{"compound": "orthorhombic AlBP2", "space_group": "#31", "system": "point defect Ga_Al, 1 out of 8", "method": "PBEsol", "energy of substitution [eV]": 0.26}